DFT results

* ScZrB$_{4}$ (space group Immm): r²SCAN K$_{0}$ 220 GPa
* CaSc$_{2}$VO$_{6}$ (space group P1): r2SCAN+U K$_{0}$ 168 GPa
* Hg4CdTe5 (space group P3m1): r2SCAN+rVV10 K$_{0}$ 43 GPa
* La$_{2}$Y$_{3}$Mg (space group P$\bar{1}$): r²SCAN K$_{0}$ 33 GPa
* ZrTi$_{2}$Ni$_{2}$Pd$_{2}$As$_{4}$ (space group Pm): r²SCAN K$_{0}$ 142 GPa
* Au$_{7}$Sb$_{3}$ (space group Immm): r²SCAN K$_{0}$ 101 GPa
* LaRuPdSi$_{2}$ (space group I$\bar{4}$m2): r²SCAN K$_{0}$ 129 GPa
* In$_{14}$SnBi (space group P4/mmm): r²SCAN K$_{0}$ 41 GPa
* Zr5ZnBi3 (space group P63/mcm): r²SCAN K$_{0}$ 109 GPa
* LiOsF$_{6}$ (space group R$\bar{3}$): r²SCAN K$_{0}$ 18 GPa
* CrGa$_{2}$ (space group P4/mmm): r²SCAN K$_{0}$ 73 GPa
* CaCo$_{6}$P$_{4}$ (space group P$\bar{6}$m2): r²SCAN K$_{0}$ 190 GPa
* Nb$_{9}$Te$_{8}$ (space group P1): r²SCAN K$_{0}$ 50 GPa
* NbPd (space group P4/mmm): r²SCAN K$_{0}$ 205 GPa
* Y$_{3}$RuIr$_{2}$In$_{2}$Sn (space group Amm2): r²SCAN K$_{0}$ 118 GPa
* LaPtAl (space group Pnma): r²SCAN K$_{0}$ 98 GPa
* ScHfAl$_{2}$ (space group Cmmm): r²SCAN K$_{0}$ 98 GPa
* ErCdGa (space group P$\bar{6}$2m): r²SCAN K$_{0}$ 78 GPa
* Sr$_{3}$Mg$_{2}$ (space group P4/mmm): r²SCAN K$_{0}$ 18 GPa
* HfAl$_{2}$ (space group Fd$\bar{3}$m): r²SCAN K$_{0}$ 128 GPa
* La$_{2}$MgZn$_{6}$ (space group P$\bar{3}$m1): r²SCAN K$_{0}$ 60 GPa
* LaPdCu$_{4}$ (space group F$\bar{4}$3m): r²SCAN K$_{0}$ 115 GPa
* Mg$_{3}$RhAu$_{2}$Ga$_{3}$ (space group P$\bar{6}$2m): r²SCAN K$_{0}$ 92 GPa
* triclinic CuBa2TeO6 (space group P-1): r²SCAN K$_{0}$ 94 GPa